Simulation summary

Task: estimate the r2SCAN meta-GGA result for neutral Co on the Fe site (CoFe) in Co3 Fe1 Pt4 (space group I4/mmm) (32-atom supercell).
Answer: density of states within about 0.4 eV of the Fermi level 0.658 states/eV per atom, spin polarisation near the Fermi level -56.79 %, net spin moment of the cell 42.99 μB and largest spin moment on one atom 3.403 μB

Q: What does DFT (PBEsol) give for Al2 Ni1 Pt5 (space group I4/mmm)?
A: The density of states within about 0.4 eV of the Fermi level is 0.681 states/eV per atom, the spin polarisation near the Fermi level is -7.41 %, the shear modulus (Hill average) is 105.8 GPa, the Young's modulus (Hill average) is 277.2 GPa, the highest zone-centre vibration of the computed cell is 259.9 cm⁻¹ and the largest spin moment on one atom is 0.314 μB.

Task: estimate the DFT-LDA result for NbW3Co4Ge4 (space group Pm).
Answer: density of states within about 0.4 eV of the Fermi level 0.700 states/eV per atom

Task: estimate the DFT (PBEsol) result for Pb substituting for In (8-fold site) in La3Zn8In3 (space group C2/m) (1 in 6).
Answer: density of states within about 0.4 eV of the Fermi level 0.520 states/eV per atom